[r2SCAN+SOC] Ca2Mn(BO3)2 in C2/m: MAE = 0.0063 meV per magnetic atom
[r2SCAN+SOC] Sc4Co2IrCu in R-3m: MAE = 0.16 meV per magnetic atom
[r2SCAN+SOC] CrSiS3 in R-3: MAE = 0.0074 meV per magnetic atom
[r2SCAN+SOC] SrMnF4 in Cmcm: MAE = 0.012 meV per magnetic atom
[r2SCAN+SOC] Fe2Pd8Cu in C2/m: MAE = 0.30 meV per magnetic atom
[r2SCAN+SOC] Ti2VZnC in P4/mmm: MAE = 0.0047 meV per magnetic atom
[r2SCAN+SOC] Ti2VZn in P4/mmm: MAE = 0.029 meV per magnetic atom
[r2SCAN+SOC] YAlIrO6 in P-31c: MAE = 8.0 meV per magnetic atom
[r2SCAN+SOC] SrRhAsO6 in P312: MAE = -4.7 meV per magnetic atom
[r2SCAN+SOC] Fe4Ni7Cu in P-1: MAE = 0.016 meV per magnetic atom
[r2SCAN+SOC] Fe2CoPt3 in Cmmm: MAE = 1.6 meV per magnetic atom
[r2SCAN+SOC] SrCoAs2 in Cmcm: MAE = 0.12 meV per magnetic atom